formula & symmetry & system & theory & remark & result \\
\hline
orthorhombic CrWO4 (010) & Cmmm, orthorhombic & 13.4 Å slab & HSE06 & not the ground state & electronic DOS in a window of about ±0.2 eV centered on the Fermi energy 0.130 states/eV per atom; largest atomic spin magnetic moment 2.670 Bohr magnetons \\
Al3Fe4 & - & slab model of the (001) surface, around 10 Å thick, {100} surface in the parent cubic setting, substitutional In on the outermost Al sites & AM05 & - & net magnetization 1.2 Bohr magnetons per atom \\